cubic MgSe (100) on a tetragonal Bi₂O₂Se (101) substrate by r2SCAN+rVV10 => separation work 0.491 J m⁻², minimum interfacial distance 1.98 Å, interfacial dipole 0.911 eV
hexagonal GaS (0001) deposited on trigonal Te (101̄0) by r2SCAN+rVV10 with HSE06 band edges => valence band offset Ev(film) − Ev(substrate) -1.36 eV, conduction band offset Ec(film) − Ec(substrate) 0.510 eV
cubic CdSe (100) deposited on tetragonal RbN₃ (001) by r2SCAN+rVV10 with HSE06 band edges => valence band offset Ev(film) − Ev(substrate) 0.479 eV, conduction band offset Ec(film) − Ec(substrate) -3.69 eV
In0.4375Ga0.5625As/In0.625Ga0.375As0.75P0.25 on In0.375Al0.625As(001) by HSE06 + SOC => conduction band offset Ec(second layer) − Ec(first layer) 0.0313 eV, valence band offset Ev(first layer) − Ev(second layer) 0.0547 eV, calculated Eg(first layer) 0.719 eV, calculated Eg(second layer) 0.805 eV
hexagonal AlN (0001)A on a 4H SiC (0001)B substrate, lattice match 4 by r2SCAN+rVV10 => separation work 7.23 J m⁻², minimum interfacial distance 1.89 Å, interfacial dipole -0.439 eV
Cd₀.₅₆₂₅Zn₀.₄₃₇₅Se/Zn₀.₇₅Cd₀.₁₂₅Mg₀.₁₂₅Se, pseudomorphic on InP(001) by HSE06 + SOC => conduction band offset Ec(second layer) − Ec(first layer) 0.398 eV, valence band offset Ev(first layer) − Ev(second layer) 0.0129 eV, calculated Eg(first layer) 1.68 eV, calculated Eg(second layer) 2.10 eV
Fm-3m CsF(110) on Cmce Ba2PdF6(100), fit 2 by r2SCAN+rVV10 => separation work 0.766 J m⁻², minimum interfacial distance 2.50 Å, interfacial dipole -2.02 eV
trigonal CaI₂ (0001) on an orthorhombic SrCaGe (100) substrate by r2SCAN+rVV10 => separation work 0.221 J m⁻², minimum interfacial distance 3.38 Å, interfacial dipole 0.531 eV